{"compound": "tetragonal ordered Ge0.5Si0.5O2", "space_group": "I-4, No. 82", "system": "-2% (001) biaxial strain", "method": "rigid-ion Morse (force field)", "cell volume per atom [Å³ per atom]": 18.5}
{"compound": "MgCu2-type W2Zr", "system": "(001) biaxial strain, ε_∥ = +2.25%, ε_⊥ = 0", "method": "EAM (force field)", "strain-induced change in total energy [meV/atom]": 27.68, "average in-plane normal stress (+ tensile, − compressive) [GPa]": 10.11}